Computed values

Crystal; Symmetry; Case; Theory; Remark; Formation energy E_f [eV]
tetragonal NpNi2Si2; I4/mmm; neutral interstitial C, 40 atoms per supercell, pure elements as reference; GGA-PBEsol; -; 1.22
YbGa2Al2; I4/mmm; neutral Al-on-Yb antisite, 25-atom cell, from the pure elements; SOGGA; doubtful: it includes the strain energy of another functional's geometry; 3.02
Ti3SiO8; P2/m; neutral Ti-on-Si antisite, 48-atom cell, from the pure elements; HSE; doubtful: it includes the strain energy of another functional's geometry; -1.75
orthorhombic In3Ga3S8; Imm2; neutral vacancy on the In sublattice (4-fold site), 28 atoms per supercell, pure elements as reference; HSE; doubtful: it includes the strain energy of another functional's geometry; -1.09
rhombohedral SrPdZnGa; R3m; neutral vacancy on the Pd sublattice, 32 atoms per supercell, pure elements as reference; WC; doubtful: it includes the strain energy of another functional's geometry; 1.81
monoclinic Ru2Si; C2/m; neutral Ru-on-Si antisite, Si-rich environment, 36 atoms per supercell; HSE; doubtful: it includes the strain energy of another functional's geometry; 4.04
tetragonal Ti5Pt4Pd; P4/mmm; neutral vacancy on the Ti sublattice (site 2 of 3), 40 atoms per supercell, pure elements as reference; BEEF-vdW; doubtful: it includes the strain energy of another functional's geometry; 1.90
In5AlAs2Sb4; P1; neutral As-on-Sb antisite (site 4 of 4), 36-atom cell, from the pure elements; SOGGA; doubtful: it includes the strain energy of another functional's geometry; -0.18
monoclinic Sr2Pt4Si3; C2; neutral vacancy on the Pt sublattice (4-fold site), 36 atoms per supercell, pure elements as reference; GGA-PBEsol; -; 2.03
tetragonal Ti2Ir2CoCuAl2; P-4m2; neutral vacancy on the Co sublattice, 32 atoms per supercell, pure elements as reference; GGA-PBEsol; -; 0.62
tetragonal Co2Ge; P4/nmm; neutral Ge-on-Co antisite (9-fold site), Co-rich environment, 24 atoms per supercell; HSE; doubtful: it includes the strain energy of another functional's geometry; 1.25
orthorhombic TiNb2WAl12; Cmm2; neutral vacancy on the Nb sublattice (site 1 of 2), 48 atoms per supercell, pure elements as reference; PET-MAD-S 1.6 (machine-learned potential); -; 2.75
monoclinic Cd3ZnSeTe3; Pm; neutral Se-on-Te antisite (next to 3 Cd and 1 Zn), 32 atoms per supercell, pure elements as reference; MACE-MPA-0 (machine-learned potential); -; -0.24
tetragonal Cd3Se2Te; I-4m2; neutral vacancy on the Se sublattice, 30 atoms per supercell, pure elements as reference; r²SCAN; -; 3.14
monoclinic Ca2Al3Si4; P2_1; neutral interstitial Si, 36 atoms per supercell, pure elements as reference; r2SCAN+D4; -; 2.31
BaIr4Ge6; I-42m; neutral Ge vacancy (site 1 of 2), 33-atom cell, from the pure elements; HSE; doubtful: it includes the strain energy of another functional's geometry; 1.17